First-principles data

Within LDA, SnPbMg2Se2Te2 [P3m1] (1 + 1 superlattice) (remark: doubtful: it includes the strain energy of another functional's geometry) is found to have a ΔHf of -0.60 eV atom⁻¹.